DFT results

At the DFT (LDA) level, CsZnAs (P63/mmc) shows a calculated Eg of 0.32 eV.